DFT results

KPaO3 [R-3c] by r²SCANh (remark: without LO-TO splitting) -> highest zone-center phonon frequency 839 cm⁻¹
Fe2CoAs2P4 [P-1] by DFT (r2SCAN) -> volume 13.5 Å³ per atom
Se2S [P2_1/c], temperature: 900, bands: hse06, carriers: electrons, doping: 19 by r²SCAN's bands fitted to HSE06's (with spin-orbit coupling) -> band gap of the bands used, in HSE06 with spin-orbit coupling 2.35 eV
HgGa2Te4 [P2_12_12_1] by r²SCAN+rVV10 -> net magnetic moment 0.00 μB per atom
RuMo2Se4 [P-1] by an optimally tuned hybrid (PBE-based) -> tuned share of exact exchange at short range 19.3 %, spread of the Wannier function that it's tuned on 2.95 Å²
Y3Ge2C12 [P-3m1] by rev-vdW-DF2 -> net magnetic moment 0.00 μB per atom
ZrCoGe [P-62m] by DFT (r2SCAN) -> volume 15.7 Å³ per atom
Ba7Ni2O9 [Fm-3m] by r²SCAN+U -> formation energy -2.28 eV per atom
KNaCuAsO4 [I-4] by a fit to the RPA's screening (on r²SCAN's bands) -> inverse range of the screening 1.36 Å⁻¹
Ag3Au3Ta2Te8 [R3m], temperature: 300 by Boltzmann equation in PET-MAD, on a structure that the potential relaxed and DFT didn't -> share of the lattice thermal conductivity that is tunnelling between modes at 300 K by the Boltzmann equation in a learned potential 11.76 %, share of the heat-carrying phonons' scattering that is by four-phonon collisions at 300 K by the Boltzmann equation in a learned potential 35.7 %, free path beyond which half of the heat is carried at 300 K by the Boltzmann equation in a learned potential 35.1 nm, lattice thermal conductivity along a at 300 K by the Boltzmann equation in a learned potential 0.65 W/(m K), lattice thermal conductivity along b at 300 K by the Boltzmann equation in a learned potential 0.65 W/(m K), lattice thermal conductivity along c at 300 K by the Boltzmann equation in a learned potential 0.69 W/(m K)
K2CuHgSiAs3 [Pm] by r²SCAN+rVV10 -> theoretical band gap 0.25 eV
Bi5GaF6 [R32] by DFT (r2SCAN) -> formation energy -1.61 eV per atom
Ra8Hg4Sn3Bi(2 2 1) slab [Pm-3m] by DFT-PBEsol -> surface energy 0.45 J/m²
Bi6TeO12 [P-1] by r²SCAN's bands fitted to HSE06's (with spin-orbit coupling) -> band gap of the bands used, in HSE06 with spin-orbit coupling 3.32 eV
In3SnO6 [R-3], (21-34) surface by DFT (r2SCAN) -> surface energy 0.64 J/m²
Hf2BeSi [Amm2], spin-orbit: if heavy by the Boltzmann equation for a metal (on r²SCAN's electron-phonon coupling, with PBEsol's spin-orbit correction) -> phonon-limited resistivity at 300 K 23.83 μΩ cm, phonon-limited resistivity at 300 K along the best direction in r2SCAN, with any correction for spin-orbit coupling 15.91 μΩ cm, ratio of the highest to the lowest resistivity by direction in r2SCAN, with any correction for spin-orbit coupling 2.23, mean free path of electrons at 300 K in r2SCAN, with any correction for spin-orbit coupling 5.9 nm, Drude lifetime of the electrons at 300 K in r2SCAN, with any correction for spin-orbit coupling 11.1 fs, resistivity at 300 K of a square wire 8 nm wide in r2SCAN, with any correction for spin-orbit coupling 22.1 μΩ cm